First-principles data

Ag2Pd5Te in I4mm was studied in optB88-vdW (remark: doubtful: it includes the strain energy of another functional's geometry), where its ΔE_f equals -0.11 eV per atom.
Within LDA, SiTi3 in Fm-3m (remark: doubtful) is found to have a ΔE_f of -0.38 eV per atom.
Within SevenNet-l3i5 (machine-learned potential), Zr2OF5 in I4/mmm is found to have a ΔE_f of -3.50 eV per atom.
Within PBEsol, AuSr2Zn3 in Imm2 is found to have a ΔE_f of -0.37 eV per atom.
Within AM05, CdHg2Se5Zn2 in R3m (remark: doubtful: it includes the strain energy of another functional's geometry) is found to have a ΔE_f of -0.45 eV per atom.
C3H20N4S10 in Fmm2 was studied in HSE06+D3(BJ), where its ΔE_f equals -0.24 eV per atom.
Within WC, La3MgRu in Pm-3m is found to have a ΔE_f of -0.09 eV per atom.
CoGeTi in P6_3mc was studied in r2SCAN, where its ΔE_f equals -0.52 eV per atom.
NbRh in P4/mmm was studied in PET-MAD-S 1.6 (machine-learned potential), where its ΔE_f equals -0.45 eV per atom.
Al4Ca2Ga3Pd in P-4m2 was studied in r2SCAN, where its ΔE_f equals -0.50 eV per atom.
Within r2SCAN, RhSn2 in Pnma is found to have a ΔE_f of -0.23 eV per atom.
Eu2Pt6Si in C2/m was studied in HSE06 (remark: doubtful: it includes the strain energy of another functional's geometry), where its ΔE_f equals -0.87 eV per atom.
Within PBEsol, CsCl-type ZnZr is found to have a ΔE_f of -0.30 eV per atom.
AuGaZn2 in P4/mmm was studied in SCAN, where its ΔE_f equals -0.14 eV per atom.
HgSeTeZn in P3m1 was studied in PBEsol, where its ΔE_f equals -0.29 eV per atom.
Fe4MnPt in Cmmm was studied in PBEsol, where its ΔE_f equals 0.02 eV per atom.